Simulation summary

With PBEsol, we obtain for GaAlSb2 (Cm) a harmonic average of the effective mass of holes over crystal directions of 0.107 mₑ.
Calculations on intermetallic MnCo2In (Fm-3m, cubic) (on the lattice of MnCo2Al) with r²SCAN yield a mean nearest-neighbour distance of 2.451 Å and a mean In-site bond distance (CN = 8) of 2.451 Å.
Calculations on SrScS2 (R-3m) with HSE12s (remark: without LO-TO splitting) yield a top zone-centre optical mode of 300 cm^-1.
With HSE06, we obtain for zirconium palladium nickel silicide (ZrPd2NiSi4) (Pm, monoclinic) a computed energy band gap of 0.0 eV.